Formula & Space group & Case & Functional & Remark & Result \\
\hline
Ag3SO4F & P-43m, cubic & - & r²SCAN & - & volume 13.8 Å³ per atom \\
AgSbGa2S5 & - & freestanding sheet & MS2 & doubtful & work function 3.81 eV \\
FePt2Ag & P4/mmm, tetragonal & - & PET-OMat-S (machine-learned potential) & - & energy of formation -0.15 eV per atom \\
TiSnTe4 & Cmc21, orthorhombic & - & HSE & - & theoretical band gap 0.57 eV \\
TiSn3SSe7 & P3m1 & +1.5% biaxial strain in the (0001) plane & LDA & doubtful: the gap is so narrow that the bands may be crossed or inverted & theoretical smallest direct gap 0.242 eV \\
In2Ga2SbTe3 & Imm2, orthorhombic & - & HSE & - & density of states within about 0.2 eV of the Fermi level 0.279 states/eV per atom \\
L21 Ni2CuSn & - & -3% (111) biaxial strain & r²SCAN & - & density of states within about 0.2 eV of the Fermi level 0.494 states/eV per atom; mean Fermi velocity 6.629 10⁵ m/s; energy relative to the unstrained cell 24.75 meV/atom; mean in-plane stress, positive in tension -10.40 GPa \\
Ti3Ni4Ge4 & Immm, orthorhombic & -0.5% (001) biaxial strain & vdW-DF3-opt1 & - & volume 13.5 Å³ per atom \\
perovskite bismuth indate & Pna21, orthorhombic & +2.25% biaxial strain parallel to (100), zero out-of-plane strain & GGA-PBEsol & - & theoretical smallest direct gap 2.906 eV \\
GdInS2 & R-3m, rhombohedral & - & revPBE0 & - & net moment 1.75 μB per atom \\
rhodium & - & - & PBEsol+DMFT & - & largest lasting moment of a d shell in the paramagnet 0.121 μB; largest instantaneous moment of a d shell 1.322 μB; mass enhancement of the quasiparticles 1.221 \\
Cs2RhCl2Br4 & I4/mmm, tetragonal & - & PBEsol+SOC & - & net moment 0.06 μB per atom \\
IrAsTe & Pmn21, orthorhombic & - & MACE-MPA-0 (machine-learned potential) & - & bulk modulus 140 GPa \\
HfTa2CrC4 & C2/m, monoclinic & - & r²SCAN & - & density 11.99 g/cm³; mean distance to the nearest neighbour 2.176 Å; lattice constant a 10.44 Å; lattice constant b 3.161 Å; lattice constant c 5.461 Å; β of the conventional cell 100.0 ° \\
Nb2ZrSeTe5 & P3m1, trigonal & +1.2% (0001) biaxial strain & rev-vdW-DF2 & - & density of states within about 0.2 eV of the Fermi level 0.672 states/eV per atom; energy relative to the unstrained cell 2.610 meV/atom; mean in-plane stress, positive in tension 1.265 GPa \\
Hf2ZrFe4Ge4 & Immm, orthorhombic & - & MACE-MPA-0 (machine-learned potential) & - & bulk modulus 159 GPa \\
PbBeZn2Te4 & P3m1, trigonal & - & HSE & - & theoretical smallest direct gap 1.848 eV; median energy of the optical transitions 4.889 eV \\
Hg4SSe2Te & R3m, rhombohedral & -1.5% (10-10) biaxial strain & HSE & - & theoretical band gap 0.00 eV \\
Pd3Cd & P63/mmc & - & HISS & - & theoretical band gap 0.00 eV \\
Mg6Rh2Pt & P-3m1, trigonal & - & PET-OMAD-S (machine-learned potential) & - & elastic constant C44 26.75 GPa; Poisson's ratio (Hill average) 0.308; longitudinal speed of sound in a polycrystal 4.543 km/s; transverse speed of sound in a polycrystal 2.391 km/s; elastic Debye temperature 312.1 K \\
Y2TaNbO8 & P-1, triclinic & - & GGA-PBEsol & - & energy of formation -3.34 eV per atom \\
Sr4BaS5 & I4/mmm, tetragonal & - & HSE & - & theoretical band gap 3.33 eV \\
Co2PtPd & P4/mmm, tetragonal & -1% uniaxial strain parallel to [001] & LDA & - & density of states within about 0.2 eV of the Fermi level 1.186 states/eV per atom; spin polarisation near the Fermi level -66.62 %; largest spin moment on one atom 1.842 μB; magnetocrystalline anisotropy (positive for an easy axis) 0.427 meV/atom; magnetocrystalline anisotropy per volume (positive for an easy axis) 5.505 MJ/m³; orbital moment of the most magnetic element 0.098 μB \\
Ta6VCrMn8 & I4/mmm, tetragonal & - & GGA-PBEsol & - & bulk modulus 260 GPa \\